First-principles data

BiScO<sub>4</sub> (space group Cmmm, No. 65), -0.5% (010) biaxial strain
functional: vdW-DF3-opt1
strain energy: 1.031 meV/atom
mean in-plane normal stress in the tension-positive convention: -2.260 GPa

K3NaNb4O12 (space group Im-3m), -2.4% biaxial strain in the (111) plane
functional: PET-OMat-S (machine-learned potential)
strain energy: 14.66 meV/atom
mean in-plane normal stress in the tension-positive convention: -7.506 GPa